Simulation summary

| Compound | Space group | System | Theory | Calculated band gap E_g [eV] |
|---|---|---|---|---|
| trigonal RbZnInCl6 | P312 | on the lattice of CsZnInCl6 | LDA | 3.44 |